Calculated properties

crystal	case	functional	remark	result
reduced-density amorphous InGaZnO$_4$ (ρ = 5.53 g cm⁻³)	Zn atom (bonded to 4 O; 3.48 Å from the defect) at an O vacancy holding two H (charge 0; as two H on metals; the missing O was bonded to 2 In, 1 Ga and 1 Zn; nearest metals Ga at 1.7 Å, Zn at 2.1 Å, In at 2.5 Å, In at 2.8 Å and Ga at 2.9 Å)	LAK on r2SCAN geometries	such values missed their lab check; a learned potential made the glass	⁶⁷Zn C_Q 24.0 MHz
amorphous GaZnO_x (Ga/Zn = 1/5)	Zn atom (with a share of the trapped electrons; neighbours O at 2.07, 2.17 and 2.21 Å; H at 1.74 Å; nearest metal Zn at 2.43 Å; 1.69 Å from the defect) at an O vacancy holding one H (charge -1; as H on metal; the missing O was bonded to 4 Zn; nearest metals Zn at 1.7 Å, Zn at 2.1 Å, Zn at 2.2 Å, Zn at 2.7 Å and Ga at 3.1 Å)	r2SCAN	such values missed their lab check; a learned potential made the glass; it may ionize in a larger cell; metals trap two of the electrons, and in HSE06 such forms are almost never as stable as charge +1	⁶⁷Zn C_Q -13.0 MHz; η (EFG) 0.70
amorphous InZnO_x (In/Zn = 1/3)	Zn atom (bonded to 4 O at 1.93 to 1.98 Å) (the lower in coupling of 2 such), pristine, quenched model 2	r2SCAN	such values missed their lab check; a learned potential made the glass	⁶⁷Zn C_Q -12.7 MHz; η (EFG) 0.74
amorphous In-Ga-Zn oxide (In:Ga:Zn = 1:3:6)	Zn atom (bonded to 4 O; 2.18 Å from the defect) at an O vacancy holding one H (charge +1; as H on metal; the missing O was bonded to 2 In, 1 Ga and 1 Zn; nearest metals In at 1.8 Å, Zn at 2.2 Å, Ga at 2.2 Å, In at 2.5 Å and Zn at 3.4 Å)	HSE06 on r2SCAN geometries	such values missed their lab check; a learned potential made the glass; includes a lasting rearrangement of the glass	⁶⁷Zn C_Q 25.5 MHz
amorphous mixed oxide of indium, gallium and zinc in the atomic proportions 1:1:2	Zn atom (bonded to 4 O; 3.30 Å from the defect) at interstitial H (charge -1; as H on metal; nearest metals Ga at 1.6 Å, Zn at 2.1 Å, Zn at 3.0 Å, In at 3.2 Å and Zn at 3.3 Å)	r2SCAN	such values missed their lab check; a learned potential made the glass; usually not the lowest form at this charge; includes a lasting rearrangement of the glass	⁶⁷Zn C_Q 13.0 MHz; η (EFG) 0.79
amorphous mixed oxide of indium, gallium and zinc in the atomic proportions 1:1:4	Zn atom (bonded to 5 O; 3.84 Å from the defect) at an O vacancy holding two H (charge +2; as one H on metal and a hydroxyl; the missing O was bonded to 2 Ga and 1 Zn; nearest metals Ga at 1.8 Å, Zn at 1.9 Å, Ga at 2.0 Å, Ga at 3.2 Å and Ga at 3.4 Å)	r2SCAN	such values missed their lab check; a learned potential made the glass; the sign means little, as η is near 1	⁶⁷Zn C_Q -28.8 MHz; η (EFG) 0.94
amorphous In-Zn oxide (In:Zn = 1:5)	Zn atom (bonded to 4 O; 3.19 Å from the defect) at interstitial H (charge -1; as H on metal; nearest metals Zn at 1.6 Å, Zn at 1.7 Å, Zn at 2.7 Å, Zn at 2.7 Å and Zn at 2.8 Å)	LAK on r2SCAN geometries	such values missed their lab check; a learned potential made the glass; usually not the lowest form at this charge	⁶⁷Zn C_Q 18.2 MHz